DFT results

| compound | symmetry | case | method | result | experimental value |
|---|---|---|---|---|---|
| ordered Sn0.4Si0.1Ge0.5 | Cm | - | SevenNet-0 (machine-learned potential) | bulk modulus K 46 GPa | - |
| ilmenite-type LiNbO3 | R-3 | - | rev-vdW-DF2 | calculated minimum direct energy gap 3.851 eV | LiNbO3 (R3c): smallest direct gap 3.8 eV (single crystal, optical absorption) |
| intermetallic CaScAu2Ga2 | P-3m1 | at 4 GPa | DFT-PBEsol | average volume per atom 18.6 Å³ per atom | - |
| Rh3AsP | I212121 | - | WC | mean density of states in a window of roughly ±0.4 eV centred on E_F 0.564 states/eV per atom | - |
| VRh | Pmma | on the lattice of CrRh | DFT-HSE06 | mean density of states in a window of roughly ±0.2 eV centred on E_F 0.805 states/eV per atom; mean magnitude of the group velocity on the Fermi surface 4.108 10⁵ m/s | - |
| ordered AuTe0.5S1.5 | Cc | - | PET-OMAD-S (machine-learned potential) | average volume per atom 22.6 Å³ per atom | - |
| intermetallic NaAu | Fm-3m | - | DFT (LDA) | average volume per atom 23.3 Å³ per atom | - |
| zinc lanthanum oxide (ZnLa3O) | Pm-3m | - | SG4 | average volume per atom 24.2 Å³ per atom | - |